| crystal | case | theory | remark | peak cross-section of the O K-edge absorption (1st of 3 peaks) [Mb] | peak cross-section of the O K-edge absorption (2nd of 3 peaks) [Mb] | peak cross-section of the O K-edge absorption (3rd of 3 peaks) [Mb] |
|---|---|---|---|---|---|---|
| InGaZnO4 in the amorphous phase | O atom (neighbours Ga at 1.90 Å (which has 4 O), Zn at 2.14 Å (4 O), In at 2.18 Å (4 O), Zn at 2.22 Å (4 O); 2.51 Å from the defect) at an O vacancy (charge +2; the missing O was bonded to 1 Ga and 3 Zn; nearest metals Zn at 2.1 Å, Zn at 2.1 Å, Ga at 2.1 Å, Zn at 2.3 Å and Ga at 3.1 Å), 1 eV broadening, energies calibrated against the measured ZnO peak | r2SCAN with half a core hole | not checked against measurements; a learned potential made the glass | 1.24 | 1.24 | 0.52 |